Task: estimate the r2SCAN meta-GGA result for ReW$_{2}$Ti(210) (F$\bar{4}$3m).
Answer: work function 4.21 eV

Task: estimate the r2SCAN meta-GGA result for Ti$_{27}$BC$_{27}$ (P3m1) (without spin polarization).
Answer: volume 10.1 Å³ per atom

Q: What does r2SCAN meta-GGA give for Zn$_{16}$Si$_{16}$Sb$_{31}$N(111) (C2) (remark: may be polar)?
A: The surface energy is 0.67 J/m².

Task: estimate the HSE06+MBD-FI (on r²SCAN+D4's structures) result for AgLiCl$_{4}$ (C2/c) (scheme: MBD-FI, parts: layers) (remark: unreliable with an alkali metal).
Answer: exfoliation energy in HSE06+MBD-FI 10.6 meV/Å²

Q: What does r2SCAN meta-GGA give for a neutral missing O atom in Ru$_{3}$Ba$_{2}$O$_{8}$ (C2/m)?
A: The change of the net moment by a vacancy is 0.00 μB.

Task: estimate the r²SCAN+D4 result for AsTeSe$_{2}$ (P1).
Answer: shear modulus 4 GPa and Young's modulus 11 GPa

Task: estimate the HSE06 hybrid DFT result for SnBa$_{3}$N (Imma).
Answer: theoretical band gap 0.00 eV

Task: estimate the r2SCAN meta-GGA result for BiZnMn (P2$_{1}$/m).
Answer: formation energy 0.01 eV per atom

Task: estimate the r2SCAN meta-GGA result for La2AuZn3 (Fmmm).
Answer: magnetic moment 0.00 μB per atom

Task: estimate the r2SCAN meta-GGA result for GaAu$_{2}$Mg(10$\bar{1}$0) (P6$_{3}$/mmc).
Answer: work function 4.15 eV

Task: estimate the RPBE result for NbTaC$_{2}$(10$\bar{1}$4) (R$\bar{3}$m).
Answer: adsorption energy of H by RPBE 0.19 eV, adsorption energy of OH by RPBE -0.63 eV and adsorption energy of H less that of OH by RPBE 0.82 eV

Task: estimate the HSEsol result for Zn$_{8}$Mg$_{24}$Te$_{31}$Se (R3m).
Answer: magnetic moment 0.00 μB per atom